Within SCAN, I substituting for Se in cubic palladium diselenide (1 in 16) (remark: doubtful: it includes the strain energy of another functional's geometry) is found to have a substitution energy of 0.8 eV.
Y substituting for Ca in SrCaF4 [P4/mmm] (1 in 4) was studied in PET-OMat-S (machine-learned potential), where its substitution energy equals 1.7 eV.
S substituting for N (site 3 of 3) in rhombohedral Zr$_{6}$CN$_{3}$ [#146] (1 in 9) was studied in DFT-PBE, where its substitution energy equals 0.8 eV.
Nb substituting for Ti (site 7 of 7) in monoclinic ordered Hf$_{0.125}$Ti$_{0.875}$Si [#6] (1 in 14) was studied in DFT-PBE, where its substitution energy equals 0.3 eV.
Within DFT-PBE, Li substituting for Zn in ZnTe [F-43m] (1 in 16) is found to have a substitution energy of -0.1 eV.
In substituting for Sn (site 2 of 2) in SnGe2 [P3m1] (1 in 8) was studied in DFT-PBE (remark: doubtful: it includes the strain energy of another functional's geometry), where its substitution energy equals 0.2 eV.
Within optB88-vdW, S substituting for C (site 2 of 2) in monoclinic Ta$_{2}$NbC$_{3}$ [#12] (1 in 15) (remark: doubtful: it includes the strain energy of another functional's geometry) is found to have a substitution energy of 0.9 eV.
Br substituting for Se in trigonal Mg$_{2}$HgS$_{2}$Se [#156] (1 in 4) was studied in DFT-PBEsol, where its substitution energy equals 0.4 eV.
Ge substituting for Ga (next to 1 Ga and 3 Se) in trigonal ordered In$_{0.5}$Ga$_{0.5}$S$_{0.25}$Se$_{0.75}$ [#156] (1 in 8) was studied in PET-OMat-S+D3(BJ) (machine-learned potential), where its substitution energy equals 1.1 eV.
Co substituting for Cr in hexagonal Sr$_{3}$CrN$_{3}$ [#176] (1 in 4) was studied in PW91 (remark: doubtful: it includes the strain energy of another functional's geometry), where its substitution energy equals 2.3 eV.
Within PET-OMAD-S (machine-learned potential), I substituting for Te in IrTe2 [P-3m1] (1 in 18) (remark: doubtful: it includes the strain energy of another functional's geometry) is found to have a substitution energy of 0.1 eV.
Within DFT-PBE, Ti substituting for Hf in HfZr2CN2 [P3m1] (1 in 4) is found to have a substitution energy of 0.5 eV.
As substituting for Ge (site 2 of 5) in SiGe7 [Amm2] (1 in 28) was studied in vdW-DF-cx (remark: doubtful: it includes the strain energy of another functional's geometry), where its substitution energy equals 0.5 eV.
Cr substituting for Ge in trigonal GeSe$_{2}$ (germanium diselenide) [#164] (1 in 9) was studied in r2SCAN+rVV10 (remark: doubtful: it includes the strain energy of another functional's geometry), where its substitution energy equals -1.2 eV.
Within SevenNet-0 (machine-learned potential), Bi substituting for Hg in CdHgZnSe3 [Imm2] (1 in 5) is found to have a substitution energy of 0.1 eV.
Within DFT (LDA), Se substituting for N (site 2 of 2) in beta-Si3N4 [P63/m] (1 in 16) (remark: doubtful: it includes the strain energy of another functional's geometry) is found to have a substitution energy of 6.9 eV.
As substituting for S (next to 3 Zr) in trigonal ordered Hf$_{0.5}$Zr$_{0.5}$S$_{2}$ [#164] (1 in 16) was studied in rev-vdW-DF2, where its substitution energy equals 2.7 eV.
Na substituting for Ag in tetragonal AgAuF$_{4}$ (silver tetrafluoroaurate) [#140] (1 in 4) was studied in DFT (LDA), where its substitution energy equals -4.0 eV.
Within DFT-PBEsol, Zn substituting for Ga in fluorite-type PtGa$_{2}$ (1 in 16) is found to have a substitution energy of 0.4 eV.
Mg substituting for Al in InGa2AlO6 [R3] (1 in 4) was studied in DFT-PBE, where its substitution energy equals 2.8 eV.
Cl substituting for Se in rhombohedral ordered Cd$_{0.5}$Zn$_{0.5}$S$_{0.5}$Se$_{0.5}$ [#160] (1 in 7) was studied in PET-OMAD-S+D3(BJ) (machine-learned potential), where its substitution energy equals 0.3 eV.
C substituting for N (site 2 of 2) in B3N2P [P3m1] (1 in 8) was studied in DFT (r2SCAN) (remark: doubtful), where its substitution energy equals 1.0 eV.
Within r2SCAN+D3(BJ), Cl substituting for O (next to 1 Ta) in tetragonal Ba$_{2}$ScTaO$_{6}$ [#123] (1 in 24) is found to have a substitution energy of 3.6 eV.
Ge substituting for Si in stishovite (silica) [#136] (1 in 8) was studied in DFT (r2SCAN) (remark: doubtful), where its substitution energy equals 3.4 eV.